{"formula": "Ca₄F₂₃Ni₄O", "sg": "P1, triclinic", "xc": "PBEsol", "max. atomic spin moment ms [μB]": 0.738}
{"formula": "CrLiSe₂", "sg": "P3̄m1, trigonal", "case": "(101̄0) surface, 9.5-Å-thick slab", "xc": "MS0", "ionization potential (IP) [eV]": 5.8}
{"formula": "La₂PdSi₃", "sg": "P6/mmm, hexagonal", "case": "neutral palladium antisite on the lanthanum site (next to 12 Si), vs. pure elements, 24 atoms/cell", "xc": "HSE06", "remark": "doubtful: it includes the strain energy of another functional's geometry", "formation energy E_f [eV]": 3.6}
{"formula": "Br₂ClTl₃", "sg": "Immm, orthorhombic", "case": "(0 0 1) surface, 13.7-Å-thick slab", "xc": "PBEsol", "theoretical minimum vertical band gap [eV]": 2.449}
{"formula": "Te₅V", "sg": "Cmcm, orthorhombic", "case": "2D sheet, 1-layer", "xc": "HSE06+D3(BJ)", "remark": "doubtful: the k-mesh, or the interpolation on it, may be too coarse", "WF [eV]": 4.4}
{"formula": "In4AsSb3", "sg": "Pm", "case": "neutral As vacancy, 32-atom cell, from the pure elements", "xc": "PET-OMat-S (machine-learned potential)", "formation energy E_f [eV]": 2.0}
{"formula": "As₂Ni₅Sn", "sg": "Immm, orthorhombic", "case": "(0 0 1) surface, 16.7-Å-thick slab", "xc": "r2SCAN", "mean nearest-neighbor separation [Å]": 2.364, "z_max − z_min of the slab's atomic positions [Å]": 15.77, "minimum nearest-neighbour distance [Å]": 2.296}
{"formula": "HfZr3Pd2", "sg": "P4mm", "xc": "PBEsol", "bulk modulus [GPa]": 139}
{"formula": "ordered YTe₀.₅Se₀.₅", "sg": "R3m, rhombohedral", "case": "neutral tellurium antisite on the selenium site, vs. pure elements, 28 atoms/cell", "xc": "PET-OMAD-S (machine-learned potential)", "formation energy E_f [eV]": 1.2}
{"formula": "RaPtBr5Cl", "sg": "Cm", "xc": "HSE06", "ρ [g/cm³]": 5.354, "mean nearest-neighbor separation [Å]": 2.527, "length of lattice vector a [Å]": 8.186, "b [Å]": 10.49, "c-axis length [Å]": 6.741, "∠(a, c) of the conventional cell [°]": 113.4}
{"formula": "MgHg4Se5", "sg": "I-4m2", "xc": "r2SCAN", "length of lattice vector a [Å]": 4.361, "c-axis length [Å]": 30.45, "ρ [g/cm³]": 7.005, "mean nearest-neighbor separation [Å]": 2.649, "minimum nearest-neighbour distance [Å]": 2.579}
{"formula": "Sc5AgS8", "sg": "F-43m", "xc": "HSE06", "volume [Å³/atom]": 22}